SnSi4CGe4 [R3m], at 2 GPa by GFN1-xTB (tight binding) -> atomic volume 20.6 Å³ per atom
Cu2InGaO4 [P-3m1], -1.2% biaxial strain in the (0001) plane by r2SCAN+rVV10 -> calculated E_g^dir 1.274 eV
CoGa3 [No. 136] by LDA (remark: doubtful: the average over energy may be far from the value at the Fermi level itself, and can even change the other way) -> N(E) within ~0.4 eV of E_F 0.344 states/eV per atom
HfSSe [C2/m], +2.25% shear strain between [010] and [001] by r2SCAN+rVV10 -> wavenumber of the lowest-lying optical phonon at the Brillouin zone centre (negative if imaginary) 56.26 1/cm